Q: What does SCAN0 give for Ra₄Mg₄Sb₃PH₄ (space group No. 156) (remark: doubtful: it includes the strain energy of another functional's geometry)?
A: The energy relative to the composition-weighted average of RaMgPH and RaMgSbH in their P3m1 forms is 5.567 meV atom⁻¹.

Q: What does HSE06 give for Ra₂Mg₂SbPH₂ (space group No. 6)?
A: The energy relative to the composition-weighted average of RaMgPH and RaMgSbH in their P3m1 forms is 8.578 meV atom⁻¹.